Simulation summary

clean (10-10) surface of AlN, Ru atom (bonded to 9 C, and to Al of the surface) of intact adsorbed Ru(EtCp)2, at a coverage of 0.59/nm² / r2SCAN ΔSCF on r2SCAN+rVV10 geometries (remark: not checked against measurements; partly dissociated, with a bond stretched by over 18%; less sure for a transition metal in a compound) / core-level Ru 3d5/2 binding-energy shift (relative to Ru bonded to 10 C in gaseous Ru(EtCp)2) -0.45 eV / initial-state part of the Ru 3d5/2 shift (relative to Ru bonded to 10 C in gaseous Ru(EtCp)2) 0.88 eV / final-state (screening) part of the Ru 3d5/2 shift (relative to Ru bonded to 10 C in gaseous Ru(EtCp)2) -1.33 eV
pristine Co(0001), Ru atom (bonded to 6 C, and to 4 Co of the surface) of intact adsorbed RuCp2, at a coverage of 1.19/nm² / r2SCAN ΔSCF on r2SCAN+rVV10 geometries (remark: not checked against measurements; partly dissociated, with a bond stretched by over 18%; at best metastable, as a reacted form is lower; about the mean of a spin-split line; less sure for a transition metal in a compound) / core-level Ru 3d5/2 binding-energy shift (relative to Ru bonded to 10 C in gaseous RuCp2, after adding the adsorbate-free surface's work function) -1.10 eV / initial-state part of the Ru 3d5/2 shift (relative to Ru bonded to 10 C in gaseous RuCp2, after adding the adsorbate-free surface's work function) 2.14 eV / final-state (screening) part of the Ru 3d5/2 shift (relative to Ru bonded to 10 C in gaseous RuCp2, after adding the adsorbate-free surface's work function) -3.24 eV
amorphous HfO2 surface with OH at an areal density of 6.7 nm⁻², Ru atom (in a molecule with no bond to the surface; bonded to 10 C) of intact adsorbed Ru(EtCp)2, at a coverage of 0.84/nm² / r2SCAN ΔSCF on r2SCAN+rVV10 geometries (remark: not checked against measurements; one small patch, and a learned potential made the glass; less sure for a transition metal in a compound) / core-level Ru 3d5/2 binding-energy shift (relative to Ru bonded to 10 C in gaseous Ru(EtCp)2) -0.58 eV / initial-state part of the Ru 3d5/2 shift (relative to Ru bonded to 10 C in gaseous Ru(EtCp)2) 0.35 eV / final-state (screening) part of the Ru 3d5/2 shift (relative to Ru bonded to 10 C in gaseous Ru(EtCp)2) -0.93 eV
pristine Ta(110), Ru atom (in C8H10O2Ru; bonded to 6 C, and to 3 Ta of the surface) of the adsorbed product of the step Ru(dmbd)(CO)3 → Ru(dmbd)(CO)2* + CO* (dmbd = 2,3-dimethylbutadiene), at a coverage of 0.81/nm² / r2SCAN ΔSCF on r2SCAN+rVV10 geometries (remark: not checked against measurements; the product may have lower forms; less sure for a transition metal in a compound) / core-level Ru 3d5/2 binding-energy shift (relative to Ru bonded to 7 C in gaseous Ru(dmbd)(CO)3, after adding the adsorbate-free surface's work function) -2.45 eV / initial-state part of the Ru 3d5/2 shift (relative to Ru bonded to 7 C in gaseous Ru(dmbd)(CO)3, after adding the adsorbate-free surface's work function) 0.18 eV / final-state (screening) part of the Ru 3d5/2 shift (relative to Ru bonded to 7 C in gaseous Ru(dmbd)(CO)3, after adding the adsorbate-free surface's work function) -2.63 eV
pristine Rh(111), Ru atom (in C5H5Ru; bonded to 5 C, and to 3 Rh of the surface) of reacted RuCp2 (split into C5H5Ru (on Rh) and C5H5 (on Rh)), at a coverage of 1.01/nm² / RPBE ΔSCF on r2SCAN+rVV10 geometries (remark: not checked against measurements; other products may be lower; less sure for a transition metal in a compound) / core-level Ru 3d5/2 binding-energy shift (relative to Ru bonded to 10 C in gaseous RuCp2, after adding the adsorbate-free surface's work function) -1.00 eV
bare TiN(111), ending in Ti, Ru atom (bonded to 3 Ti of the surface) of reacted RuO4 (split into Ru (on Ti) and 4 × O (on Ti)), at a coverage of 1.08/nm² / RPBE ΔSCF on r2SCAN+rVV10 geometries (remark: not checked against measurements; other products may be lower; less sure for a transition metal in a compound) / core-level Ru 3d5/2 binding-energy shift (relative to Ru bonded to 4 O in gaseous RuO4, after adding the adsorbate-free surface's work function) -11.55 eV
Si0.5Ge0.5(100)-(2×1), with one Cl on each dimer atom, Ru atom (in O3Ru; bonded to 3 O, and to Ge of the surface) of reacted RuO4 (split into O2Ru (on Ge and Si), O (on Ge and Si) and O (on Si)), coverage 0.82 per nm² / HSE06 ΔSCF on r2SCAN+rVV10 geometries (remark: not checked against measurements; one random arrangement of the alloy; other products may be lower; less sure, as electrons probably drifted into a level that the hole pulls down; less sure for a transition metal in a compound) / core-level Ru 3d5/2 binding-energy shift (relative to Ru bonded to 4 O in gaseous RuO4) -8.58 eV